Simulation summary

RuNb3 (space group Pm-3n), -1% uniaxial strain along [111]
functional: r2SCAN+rVV10
density of states within about 0.2 eV of the Fermi level: 0.662 states/eV per atom
energy relative to the unstrained cell: 0.873 meV/atom
uniaxial stress, positive in tension: -1.656 GPa